DFT results

crystal	case	theory	net Bader charge of Pd [e]	distance of closest approach between Pd and N atoms [Å]
single Pd atom on free-standing graphene with a six-atom vacancy (one ring removed) whose 6 edge atoms are substituted by N	at the site where it adsorbs	r2SCAN+rVV10	0.62	2.16